Crystal, Space group, Case, Theory, Remark, Result
the gas-phase ion-pair formation e⁻ + SiH(OEt)3 → Si(OEt)3⁺ + H⁻ + e⁻, -, -, B2GP-PLYP-D3(BJ)//ωB97X-D3(BJ), not checked against measurements, thermochemical onset at 0 K 9.25 eV
reaction 1/2 [RhCl(PF3)2]2(g) + 1/2 chd(g) → Rh(s) + 1/2 C6H6(g) + 2 PF3(g) + HCl(g), -, "chd: 1,3-cyclohexadiene", rev-vdW-DF2, "this method missed its lab check, putting depositions too far uphill", electronic contribution to the reaction energy 0.96 eV; reaction Gibbs energy at 200 °C with all gaseous species at partial pressures of 1 bar -1.09 eV; reaction Gibbs energy at 300 °C with all gaseous species at partial pressures of 1 bar -1.46 eV; reaction Gibbs energy at 400 °C with all gaseous species at partial pressures of 1 bar -1.83 eV
"Si(100)-(2×1), with one F on each dimer atom", -, "C atom (in C2H5; bonded to 3 H and C) of reacted GaEt3 (split into C4H10FGa (with F from the slab, with no bond to the surface) and C2H5 (on Si)), coverage 0.85 per nm²", HSE06 ΔSCF on r2SCAN+rVV10 geometries, not checked against measurements; other products may be lower, C 1s chemical shift ΔEb against C with 3 H and one C as neighbours in triethylgallium vapour 0.23 eV
LaPtGa intermetallic, Pnma, "r2SCAN cell and atomic positions, with c > a > b", PBEsol, -, "resistivity–mean free path product for transport along a, constant-λ approximation 22.2 ×10⁻¹⁶ Ω m²; ρλ along the b axis at constant λ 18.9 ×10⁻¹⁶ Ω m²; ρ₀λ product along c (constant mean free path approximation) 26.8 ×10⁻¹⁶ Ω m²; resistivity scaling figure of merit ρλ (constant-λ approximation, from orientation-averaged σ) 22.2 ×10⁻¹⁶ Ω m²"
gas-phase reaction Si(nBu)(NMe2)3 → SiH(NMe2)3 + C4H8, -, C4H8: 1-butene, transition-state theory on r2SCAN-D4//PBE0-D3(BJ), not checked against measurements, log10 of the high-pressure-limit rate constant in s⁻¹ at 200 °C -23.4; log10 of the high-pressure-limit rate constant in s⁻¹ at 300 °C -17.1; log10 of the high-pressure-limit rate constant in s⁻¹ at 400 °C -12.6
BN, F-43m, "vacancy of N, charge 0, spin 1/2, about D2d symmetry, nucleus: B with 3 N at 1.53 to 1.60 Å, with the most spin, mean of 4 alike", r2SCAN on HSE06 geometries, -, site spin magnetisation (Voronoi-cell integration) 0.193 electrons
zinc-blende SiGe, -, "Rh dopant on a Si site, ordered alloy, total magnetic moment 1 μB for q = 0 and 0 μB for q = -1", r2SCAN, the same atoms are lower as another defect; this method missed its lab check, E(1-/0) - E_VBM 0.66 eV; E_CBM - E(1-/0) 0.11 eV
N atom adsorbed on the clean Ti(0001) surface, -, adsorbate loading of 0.84 per nm², r2SCAN+rVV10, this method missed its lab check; the slab's magnetism is unchecked; the slab's magnetism is probably much exaggerated, adsorbate binding energy Eb (more negative = stronger binding) -7.81 eV; E(adsorbate/surface) − E(surface) − ½E(N2) -3.01 eV
gaseous SnCl3(OSiH3)⁻, -, "doublet, anion of: trichloro(siloxo)tin", ωB97X-D3(BJ), -, maximum Hirshfeld Nα − Nβ on one Cl atom 0.22; Hirshfeld spin population on the siloxo ligand 0.03
m-zirconia, -, "C-C pair (C_O–C_O), lowest formation energy configuration for each q", r2SCAN, the supercell may bias an open shell's anisotropy; not checked against measurements, "lowest principal value of the defect elastic dipole, q = +1, Fermi energy at the valence-band maximum (expansion positive) -1.2 eV; intermediate principal value of the elastic dipole tensor (positive = expansive) for charge state +1, Fermi level at the VBM 1.7 eV; largest elastic dipole eigenvalue at charge +1, Fermi energy at the valence-band maximum (positive if the lattice expands) 7.7 eV"
WO2Cl2* dissociation to WOCl2* + O* at the (110) surface of tungsten, -, -, harmonic transition-state theory on optB88-vdW//rev-vdW-DF2, the same calculation in rev-vdW-DF2 missed its lab check on barriers; the saddle has no imaginary mode on a rigid slab; it probably has a faster way to split; further bonds break past the saddle, "log10 kb (s⁻¹ per site, unit coverages) at 300 °C 5.0; log10 γ at 300 °C, γ = reaction probability per gas-surface collision 0.0"
hafnium phosphide Hf3P, P4_2/n, -, optB88-vdW//rev-vdW-DF2, not checked against measurements, enthalpy of formation at 298 K from solid Hf and black phosphorus (harmonic approximation) -0.778 eV per atom
"indium gallium oxide (amorphous, 3 In per 1 Ga)", -, "O atom (bonded to 1 In and 2 Ga; to 2 In and 1 Ga without the defect; 2.91 Å from the defect) at interstitial H (charge -1; as a hydroxyl; nearest metals In at 2.6 Å, In at 2.6 Å, In at 2.7 Å, Ga at 2.8 Å and Ga at 2.9 Å)", r2SCAN, "such values missed their lab check; a learned potential made the glass; it may ionize in a larger cell; metals trap two of the electrons, and in HSE06 such forms are almost never as stable as charge +1", C_Q (e²qQ/h) of ¹⁷O 5.01 MHz; ηQ 0.26
BHF2* dissociation to BF2* + H* at the (321) surface of molybdenum, -, -, r2SCAN+rVV10//rev-vdW-DF2, not checked against measurements, reaction energy with each species adsorbed separately -0.24 eV
amorphous InGaZnO4 with a low mass density of 5.53 g cm⁻³, -, "O atom (bonded to 1 In and 2 Ga; 3.98 Å from the defect) at an O vacancy (charge +2; the missing O was bonded to 2 In and 1 Ga; nearest metals In at 2.2 Å, Ga at 2.3 Å, In at 2.4 Å, In at 3.3 Å and Ga at 3.6 Å)", HSE06 on r2SCAN geometries, such values missed their lab check; a learned potential made the glass, C_Q (e²qQ/h) of ¹⁷O -4.78 MHz
amorphous Ga2O3, -, "Ga atom (neighbours O at 1.86, 1.87, 1.88 and 1.89 Å; nearest metal Ga at 3.12 Å; 2.38 Å from the defect) at interstitial H (charge 0; as unbonded H; nearest metals Ga at 2.4 Å, Ga at 2.7 Å, Ga at 2.8 Å, Ga at 2.9 Å and Ga at 3.0 Å)", r2SCAN, a learned potential made the glass; this method's Ga and In couplings were 30 to 70% too small in two measured radicals; the isotropic part lacks core polarization; this form is never the stable one in HSE06, a_iso for ⁶⁹Ga -54.2 MHz; principal value of A(⁶⁹Ga) with the smallest magnitude -49.5 MHz; ⁶⁹Ga hyperfine principal value (intermediate in magnitude) -56.3 MHz; principal ⁶⁹Ga HFCC (largest in magnitude) -56.7 MHz